With hybrid DFT (HSE06), we obtain for H_i near the Si3N4/Al0.25Ga0.75N interface, both polar faces of Al0.25Ga0.75N (1.7 Å into the amorphous Si3N4 from interface 1, the metal face, (0001), of Al0.25Ga0.75N against Si3N4, bonded to 1 N at charge +1, bonded to 1 Ga at charge -1) (remark: one site in one model; a metastable level; the defect moves or rebonds away from this site; the H stays a proton, with its electrons on the stack's own atoms; this method missed its lab check; includes rebonding) a vertical level above valence band of Al0.25Ga0.75N (charge 0 to +1) of 1.29 eV, a relaxation energy after the vertical transition (charge 0 to +1) of 2.25 eV and a mass-weighted displacement ΔQ between the charge states (+1/0) of 6.1 amu^½ Å.